Simulation summary

Q: What does r2SCAN with spin–orbit coupling give for monoclinic FO₄Sb₃ (P2/c)?
A: The valence-band spin splitting Δv is 0.00 meV, the valence-band spin-splitting constant is 0.00 eV Å, the conduction-band spin splitting Δc is 0.00 meV and the spin-splitting strength α in the conduction band is 0.00 eV Å.

Q: What does r2SCAN+U give for tetragonal Co₂IrO₆ (P4₂/mnm)?
A: The elastic shear modulus is 109 GPa, the E-modulus is 289 GPa, the ν is 0.32, the ρ is 8.05 g/cm³, the K is 263 GPa and the universal anisotropy index A^U is 5.5.

Q: What does r2SCAN+U give for monoclinic Ca₃Fe₅O₁₆Sn₃ (Pm)?
A: The average partial charge on calcium by Bader partitioning is 1.57 e, the average partial charge on iron by Bader partitioning is 1.83 e, the average partial charge on tin by Bader partitioning is 2.52 e and the average partial charge on oxygen by Bader partitioning is -1.34 e.

Task: estimate the DFT-r2SCAN result for Ba2Pd6InSn (C2/m).
Answer: volume-normalised absorption cross-section of a small spherical particle in water over 400–700 nm 19 μm²/μm³ and volume-normalised absorption cross-section of a small spherical particle in water over 700–1350 nm 6.9 μm²/μm³